Calculated properties

compound  space group  system  theory  remark  result
an extra N atom in amorphous W4N  -  in one cell, at the highest saddle of the easiest endless path, with nearby atoms W 1.91, W 1.96, W 2.03, W 2.17 Å away  r2SCAN meta-GGA  a learned potential made the glass; no mode is imaginary here, as the unstable one also moves the host  vibrational frequency ν$_{min}$ of N (lowest of 3 modes, fixed host) 483 cm^-1; N vibrational frequency (host atoms fixed, middle of three modes) 670 cm^-1; N vib. freq. (highest of 3, fixed host) 779 cm^-1
a-Ru$_{48}$Al$_{12}$N$_{40}$  -  melt-quench model, fixed atomic positions  r2SCAN + Kubo-Greenwood on PBEsol geometries  this method missed its lab check on glasses; some light atoms bonded to each other; not fully relaxed; a learned potential made the glass  resistivity at 0 K 235 uOhm cm
initially bare diamond(100), with symmetric dimers (2×1), after adsorbing 1.0 HF per nm²  -  removal of one surface atom as CF(g), cell area 1.01 nm²  r2SCAN+rVV10  not checked against measurements; an upper bound; its electronic state is in doubt; r2SCAN+rVV10's magnetism here may be an artefact  energy cost of removal at the easiest site found, with any ligands abstracted from the surface 8.30 eV
unsupported ZnO(100) film (NaCl structure, Fm-3m, 8 cation layers)  -  cell: 2×2, cell area: 36 Å², H$_2$O uptake: 4 per face per cell  one-shot HSE06 on r2SCAN+rVV10 orbitals and geometries  not checked against measurements; sensitive to the arrangement of H; the k-mesh can miss a band edge  ionisation potential averaged over the two faces 6.69 eV; mean electron affinity of the two faces 3.74 eV; computed band gap (counting any surface states) 2.95 eV
the aqueous cleavage of the In-As bond of In(OH)2(H2O)-AsH2 (a cluster model of InAs) by OH⁻  -  2 further explicit waters, etchant at 1 mol/L, an alternative to the lowest path found, hydrolysis  PBE0-D3(BJ)/SMD//B3LYP-D4  this method missed its lab check; a structure keeps a stray imaginary mode; the vibrations don't confirm a saddle; the metal has fewer neighbors than in many solids, so may react far more easily than its film; the metal may hold too few waters; ωB97M-V's barriers on metals are below measured ones  maximum Gibbs energy rise from the reactants or any minimum to a later transition state at 25 °C 132.1 kJ/mol
polar orthorhombic (Pca21) HfO2 with Si on 6.25% of the cation sites and Sn on 6.25% of the cation sites  -  stress-free, one quasi-random Hf28Si2Sn2O64 cell, uniform polarization reversal through the tetragonal structure  r2SCAN+rVV10  not checked against measurements; the polar phase is strongly distorted; the path passes a structure below both polar states; the tetragonal structure is distorted  polarisation switching barrier 20.6 meV per formula unit
a-Ta$_{48}$Al$_{12}$N$_{40}$  -  quenched from the melt  DFT (PBEsol)  a learned potential made the glass  Al-to-closest-Al separation (typ.) 2.79 Å; typical Al→N NN distance 1.96 Å; typical Al→Ta NN distance 2.74 Å; N-to-closest-N separation (typ.) 2.72 Å; typical N→Ta NN distance 2.06 Å; Ta-to-closest-Ta separation (typ.) 2.82 Å
bare (0001)-oriented Ru  -  band of the antisymmetric N-C stretch of CH3 bonded to N (mixed with the rock of CH3 bonded to N; one mode per cell) at the reacting site before the step NMe2* + H* → HNMe2 (earlier: HNMe2 dissociates at a bond to H), simulation cell of 1.0 nm²  DFT (PBEsol)  -  average length of the stretching bonds 1.457 Å
amorphous oxide of In and Zn in the atomic ratio 2:1  -  In atom (bonded to 5 O; 3.58 Å from the defect) at an O vacancy with one H 3.1 Å away (charge -1; as H on metal; the missing O was bonded to 3 In; the metals nearest to the vacant site are In at 1.5 Å, In at 2.1 Å, In at 2.4 Å, Zn at 2.4 Å and In at 3.6 Å)  r2SCAN meta-GGA  such values missed their lab check, which had only other elements; a learned potential made the glass; it may ionize in a larger cell; metals trap two of the electrons, and in HSE06 such forms are almost never as stable as charge +1; includes a lasting rearrangement of the glass  QCC C_Q for In-115 318 MHz; asymmetry parameter η of the electric field gradient tensor 0.77
the reaction (CH3)3CNH2* → CH3C(CH2)(CH3)NH2* + H* on Rh(111) precovered with 3.0 CH2CHCH2 per nm²  -  1.01 nm² cell  harmonic transition-state theory on r2SCAN+rVV10//rev-vdW-DF2  the same calculation in rev-vdW-DF2 missed its lab check on clean surfaces' barriers; any barrier to entering the layer is left out; the slab's lower magnetic state isn't used; may be too fast, as any rise to the separated fragments isn't counted  log10 of the reactive sticking probability at 300 °C, assuming no blocking by the layer -3.8
bare (110)-oriented Mo  -  band of the Mo-C stretch of C bonded to three Mo and O (one mode per cell) at the reacting site after the step W(CO)6 → W(CO)5* + CO*, simulation cell of 1.1 nm²  rev-vdW-DF2  such values missed their lab check in r2SCAN+rVV10; the product may have lower forms  ω$_{harm}$ 392 cm^-1
initially bare TiN(100), then modified (N replaced by O: 1.4 per nm²)  -  recoil ejection of Ti from the surface, kick along the outward normal to the Ti atom, which has 4 Ti-N and 1 Ti-O bonds to the surface and lies 0.20 Å below the highest atom, 0.71 nm² cell at 0 K, one trajectory after a recoil of 8.854 eV  r2SCAN molecular dynamics  -  PE gain (t = 106.56 fs) 7.55 eV; PE gain (t = 137.43 fs) 7.71 eV
gaseous Sc(SMe)3  -  name: tris(methanethiolato)scandium  CCSD(T)//ωB97X-D3(BJ)  not checked against measurements  IP_vert 8.93 eV; adiabatic ionisation potential (AIP) for forming the rearranged cation 8.18 eV; vertical first electron affinity 0.75 eV; EA_ad 1.06 eV; VDE (anion) 1.24 eV
bare bixbyite In2O3(111)  -  ligand transfer O* + COF2 → O-COF* + F*, which hands F to a top In atom (originally bonded to 5 O), 1.78 nm² cell  r2SCAN+rVV10  the saddle covers only a later part of the step  Bader charge of the reacting In atom at the transition state 1.99 e; Bader charge of the reacting O atom at the transition state -1.28 e; Bader charge of the reacting C atom at the transition state 2.40 e; Bader charge of the reacting F atom at the transition state -0.68 e
the gas-phase protolysis SiHI(CH3)2 + HI → SiHI2CH3 + CH4  -  -  transition-state theory with Eckart tunneling on PBE0-D3(BJ)//ωB97X-D3(BJ)  the same calculation in ωB97M-V missed its lab check on rates  log₁₀ of the rate coefficient in cm³ molecule⁻¹ s⁻¹ at 100 °C in the high-pressure limit -32.9; log₁₀ of the rate coefficient in cm³ molecule⁻¹ s⁻¹ at 200 °C in the high-pressure limit -28.8; log₁₀ of the rate coefficient in cm³ molecule⁻¹ s⁻¹ at 300 °C in the high-pressure limit -26.1; log₁₀ of the rate coefficient in cm³ molecule⁻¹ s⁻¹ at 400 °C in the high-pressure limit -24.2
β-gallium oxide  No. 12  pair made of a substitutional Li impurity at the Ga site and a substitutional Hf impurity at the Ga site, charge +1, spin 1, on the Ga site with 4 O at a mean 1.84 Å and the Ga site with 6 O at a mean 2.00 Å, about C1 symmetry, nucleus: O with 1 Li at 1.94 Å and 2 Ga at 2.01 to 2.02 Å, with the most spin  r2SCAN on HSE06 geometries  in a test radical the isotropic part was over 25% off the all-electron value  isotropic hyperfine interaction with the oxygen-17 nucleus -49.8 MHz; anisotropic ¹⁷O hyperfine coupling constant b (A∥ = a + 2b) -62.8 MHz